Q: What does optB88-vdW give for Al$_7$GaP$_8$ (space group Pm, No. 6) (+1% uniaxial strain along [010]) (remark: doubtful)?
A: The mean electron mass is 0.32 m_e.

Task: estimate the PBE result for TaLiF$_3$ (space group P6$_3$/mmc, No. 194) (-2.4% uniaxial strain along [1-100], other dimensions held).
Answer: density of states within about 0.2 eV of the Fermi level 0.888 states/eV per atom, energy relative to the unstrained cell 1.373 meV/atom and uniaxial stress, positive in tension -1.183 GPa

Q: What does r²SCAN give for Mn$_3$CdSe$_4$ (space group P3m1, No. 156)?
A: The mean electron mass is 0.11 m_e.

Task: estimate the PET-OMAD-S (machine-learned potential) result for Sn$_2$GeS$_3$ (space group P$\bar{3}$m1, No. 164).
Answer: energy of formation -0.39 eV/atom

Task: estimate the LDA+SOC result for TiAs (space group P6$_3$/mmc, No. 194) (-0.5% uniaxial strain along [1-100]).
Answer: density of states within about 0.2 eV of the Fermi level 0.473 states/eV per atom

Q: What does PBEsol give for BeLiSb (space group P6$_3$mc, No. 186) (remark: without LO-TO splitting)?
A: The top optical phonon is 462 cm-1.

Q: What does PBEsol give for CdP2 (space group I4122) (on the lattice of CdAs2)?
A: The mean distance to the nearest neighbour is 2.396 Å and the mean distance from the P site to its 4 nearest neighbours is 2.477 Å.

Task: estimate the PBE result for γ-TiCu (space group P4/nmm) (+1% biaxial strain in the (100) plane) (remark: doubtful: it includes the strain energy of another functional's geometry).
Answer: energy relative to the unstrained cell -2.601 meV/atom

Task: estimate the SevenNet-l3i5 (machine-learned potential) result for AgCrTe2 (space group R3m) (+1% biaxial strain in the (0001) plane).
Answer: volume 26.9 Å³/atom

Task: estimate the PBE result for Ga$_2$Ni$_2$NbSr (space group Imm2, No. 44) (at 0.5 GPa).
Answer: lattice constant a 3.691 Å, lattice constant b 8.172 Å, lattice constant c 7.270 Å, density 6.624 g/cm³, mean distance to the nearest neighbour 2.578 Å and mean distance from the Nb site to its 8 nearest neighbours 2.659 Å

Q: What does r²SCAN give for InPdSc$_2$ (space group F$\bar{4}$3m, No. 216) (remark: doubtful: a missing or small moment may come from starting with too little spin, or none)?
A: The density of states within about 0.2 eV of the Fermi level is 1.633 states/eV per atom and the mean Fermi velocity is 0.984 10⁵ m/s.

Q: What does LDA give for Al$_2$NCl (space group P3m1, No. 156) (at 4 GPa) (remark: doubtful)?
A: The density of states within about 0.4 eV of the Fermi level is 0.152 states/eV per atom.